calcium titanate (P21/c), at 300 K by r2SCAN -> lattice contribution to the thermal conductivity 4.3 W/m-K, κL (isotopically pure) 4.3 W/m-K, lattice thermal conductivity at a grain size of 100 nm 3.3 W/m-K, lattice thermal diffusivity 1.8 mm²/s, isochoric heat capacity per unit volume 2.44 MJ/(m³ K), specific-heat-weighted anharmonic phonon linewidth in percent of frequency 2.7; vs expt.: CaTiO3 (Pnma): thermal conductivity 0.0439 W/(cm K) (335.2 K)
MnOF (Imma), at 600 K by r2SCAN+U -> lattice contribution to the thermal conductivity 4.8 W/m-K, κL (isotopically pure) 4.8 W/m-K, lattice thermal conductivity at a grain size of 100 nm 4.0 W/m-K, lattice thermal diffusivity 1.5 mm²/s, isochoric heat capacity per unit volume 3.10 MJ/(m³ K), specific-heat-weighted anharmonic phonon linewidth in percent of frequency 7.1
ordered Ba0.25Sr0.5Ca0.25Se (P2/m), at 300 K by r2SCAN+rVV10 -> lattice contribution to the thermal conductivity 4.9 W/m-K, κL (isotopically pure) 5.0 W/m-K, lattice thermal conductivity at a grain size of 100 nm 3.2 W/m-K, lattice thermal diffusivity 3.7 mm²/s, isochoric heat capacity per unit volume 1.31 MJ/(m³ K), specific-heat-weighted anharmonic phonon linewidth in percent of frequency 1.2
Ni2FeNbO6 (R3), at 300 K by r2SCAN+U -> κ_lat (a axis) 8.6 W/m-K, lattice thermal conductivity along the b axis 8.6 W/m-K, κ_lat (c axis) 8.5 W/m-K
Mg2ZnSb2 (P3m1), at 300 K by r2SCAN -> κ_lat (a axis) 1.5 W/m-K, lattice thermal conductivity along the b axis 1.5 W/m-K, κ_lat (c axis) 0.88 W/m-K
Ba5SeS4 (Immm), at 300 K by r2SCAN+rVV10 -> κ_lat (a axis) 5.8 W/m-K, lattice thermal conductivity along the b axis 5.6 W/m-K, κ_lat (c axis) 4.5 W/m-K
BaUO2(PO4)F (P21/c), at 300 K by r2SCAN -> lattice contribution to the thermal conductivity 0.89 W/m-K, κL (isotopically pure) 0.89 W/m-K, lattice thermal conductivity at a grain size of 100 nm 0.82 W/m-K, lattice thermal diffusivity 0.44 mm²/s, isochoric heat capacity per unit volume 2.02 MJ/(m³ K), specific-heat-weighted anharmonic phonon linewidth in percent of frequency 4.3
beta-calcium tetraborate, at 300 K by r2SCAN -> κ_lat (a axis) 5.9 W/m-K, lattice thermal conductivity along the b axis 11 W/m-K, κ_lat (c axis) 10 W/m-K